| formula | space group | system | method | result |
|---|---|---|---|---|
| B$_{4}$N$_{3}$As | P3m1, No. 156 | biaxial ε$_{∥}$ = +1.2%, (0001) plane | v2-sregTM | density of states within about 0.2 eV of the Fermi level 0.133 states/eV per atom |
| NiGeSb | R-3m | on the lattice of NiSnSb | SCAN | density of states within about 0.2 eV of the Fermi level 0.577 states/eV per atom |
| scandium ruthenium cobalt carbide ScRuCo$_{2}$C | P4/mmm, No. 123 | - | TASK | density of states within about 0.2 eV of the Fermi level 0.405 states/eV per atom; spin polarisation near the Fermi level -14.48 %; largest spin moment on one atom 0.937 μB |
| MgLaGe2 | P4/mmm | on the lattice of MgLaSn2 | optB88-vdW | density of states within about 0.2 eV of the Fermi level 0.584 states/eV per atom; mean Fermi velocity 6.546 10⁵ m/s |
| intermetallic Ni$_{2}$AuGa | P4/mmm, No. 123 | biaxial ε$_{∥}$ = -2.4%, (001) plane | HSE06 hybrid DFT | density of states within about 0.2 eV of the Fermi level 0.211 states/eV per atom; mean Fermi velocity 3.689 10⁵ m/s; energy relative to the unstrained cell 10.44 meV/atom; mean in-plane stress, positive in tension -5.554 GPa |
| rhenium gallium carbide Re$_{2}$GaC | R3m, No. 160 | - | optB86b-vdW | density of states within about 0.2 eV of the Fermi level 0.793 states/eV per atom; mean Fermi velocity 3.506 10⁵ m/s |
| calcium nickel aluminum silicide CaNiAlSi$_{2}$ | I$\bar{4}$m2, No. 119 | - | mBEEF | density of states within about 0.2 eV of the Fermi level 0.240 states/eV per atom |
| Hf3MoCN3 | Amm2 | - | HISS+SOC | density of states within about 0.2 eV of the Fermi level 0.168 states/eV per atom |